DFT results

Within r²SCAN+rVV10, (NS2)(AsF6) (C2/m, No. 12) is found to have a mh* (∥ b) of 1.9 m₀ and a hole effective mass at 3° from the normal to the bc plane of 2.2 m₀.

Within r²SCAN+rVV10, Cs3ErSc2Te6 (C2/m, No. 12) is found to have an a-axis hole mass mh,a of 0.34 m₀, a mh* (∥ b) of 0.34 m₀ and a hole effective mass mh* normal to the (001) plane of 3.0 m₀.

NbO(PO4) (Pna21, No. 33) was studied in r2SCAN, where its hole eff. mass (c direction) equals 1.4 m₀, its mh* (∥ b) equals 4.4 m₀ and its a-axis hole mass mh,a equals 17 m₀.

Within r2SCAN, paratellurite (TeO2) is found to have an effective mass of holes in the a–b plane of 2.4 m₀ and a hole eff. mass (c direction) of 2.3 m₀.